Calculations on Cr2Fe3Co2 (Cm, No. 8) with PBEsol yield an average of the 8 shortest interatomic distances from the Cr site of 2.412 Å.

Calculations on Cr3W6Mo2 (C2/m) with r2SCAN yield an average of the 8 shortest interatomic distances from the Cr site of 2.669 Å.